Calculated properties

- aqueous-phase ligand exchange between [MoO2(O2)(H2O)2] and H2O2 yielding [MoO(O2)2(H2O)2] + H2O, ligand, in any protonation state: peroxide: ωB97M-V/SMD//B3LYP-D4 with no outer waters (remark: not checked against measurements, and ωB97M-V/SMD's mean absolute error on binding constants is 8.1 log units) log10 of the equilibrium constant at 25 °C 6.5, standard Gibbs energy of reaction at 25 °C -37.3 kJ/mol
- low-density non-crystalline InGaZnO4 (mass density 4.75 g/cm³), O atom (bonded to 3 In and 1 Zn; 3.99 Å from the defect) at interstitial H (charge -1; as a hydroxyl; nearest metals In at 2.6 Å, Zn at 2.7 Å, In at 2.7 Å, Ga at 3.0 Å and Ga at 3.1 Å): DFT-r2SCAN (remark: not checked against measurements; a learned potential made the glass; metals trap two of the electrons, and in HSE06 such forms are almost never as stable as charge +1; without the cell's charged background, about 0.2 eV higher per unit of positive charge; with the core hole its sign may differ) initial-state O 1s binding-energy shift (relative to its element's mean in the defect-free film) 0.30 eV, initial-state O 1s binding-energy shift (relative to the same atom without the defect) 0.01 eV
- the reaction Ru(acac)2* → Ru(CH3C(O)CHC(CH2)O)(acac)* + H* on Ru(0001), acac: acetylacetonate: rev-vdW-DF2 C-H distance in the transition state (breaking bond) 1.40 Å, magnitude of the transition state's imaginary frequency (rigid slab) 730 cm-1, net Bader charge on the adsorbate in the transition state -1.32 e, zero-point correction to the forward barrier -0.14 eV
- gaseous CH3CCC(CH3)O, 10 Pa in a N2 background of 100 Pa: unimolecular rate theory on ωB97M(2)//PBE0-D3(BJ) (remark: the same calculation in ωB97M-V missed its lab check on main-group rates; faster routes may be missing) log10 of an upper bound on the total one-step unimolecular decomposition rate in s⁻¹ (100 °C) -32.8, log10 of an upper bound on the total one-step unimolecular decomposition rate in s⁻¹ (200 °C) -21.9, log10 of an upper bound on the total one-step unimolecular decomposition rate in s⁻¹ (300 °C) -14.8, log10 of an upper bound on the total one-step unimolecular decomposition rate in s⁻¹ (400 °C) -9.9, temperature at which an upper bound on the total one-step unimolecular decomposition rate reaches 0.01 s⁻¹ 655 °C
- amorphous In-Ga-Zn-O (In:Ga:Zn = 10:1:1), O atom (bonded to 2 In and 1 Ga; 3.97 Å from the defect) at interstitial H (charge -1; as a hydroxyl; nearest metals In at 2.6 Å, In at 2.6 Å, In at 2.6 Å, In at 2.7 Å and In at 3.4 Å): DFT-r2SCAN (remark: not checked against measurements; a learned potential made the glass; it may ionize in a larger cell; metals trap two of the electrons, and in HSE06 such forms are almost never as stable as charge +1; without the cell's charged background, about 0.2 eV higher per unit of positive charge; with the core hole its sign may differ) initial-state O 1s binding-energy shift (relative to its element's mean in the defect-free film) -0.03 eV, initial-state O 1s binding-energy shift (relative to the same atom without the defect) -0.01 eV
- a-SiO2 with CH3 bonded to surface Si at 4.1 groups/nm², C atom (in a molecule with no bond to the surface; bonded to 2 H, C and Ga; one of 3 alike) of intact adsorbed GaEt3, at a coverage of 0.69/nm²: HSE06 ΔSCF on r2SCAN+rVV10 geometries (remark: not checked against measurements; one small patch, and a learned potential made the glass) core-level C 1s binding-energy shift (relative to C bonded to 2 H, C and Ga in gaseous GaEt3) -1.37 eV
- hydroxylated m-HfO2(-111) (2.3 terminal OH and 2.3 μ-OH per nm²), band of the Hf-O stretch of OH bonded to two Hf (mixed with the skeletal bend at Hf bonded to three Cl and three O; one mode per cell) at the reacting site before the step O-HfCl3* + H2O → O-HfCl2(OH)* + HCl (earlier: HfCl4 binds at O-H and loses Cl as HCl), in-plane cell area of 1.3 nm²: r2SCAN+rVV10 (remark: such values missed their lab check in r2SCAN+rVV10; less sure, as it couples to atoms that were held) harmonic wavenumber 438 cm-1, harmonic wavenumber with D in place of H 423 cm-1
- bare W(110), reaction MoO2Cl2 → MoOCl2* + O* at a full inhibitor layer of butanethiol (bound by BuSH → C4H9* + S* + ½ H2; 2.7 per nm²), 1.48 nm² cell: rev-vdW-DF2//r2SCAN+rVV10 (remark: not checked against measurements; the inhibitors move aside, over an unknown barrier) reaction energy (from the separated reactants to the adsorbed products) -2.80 eV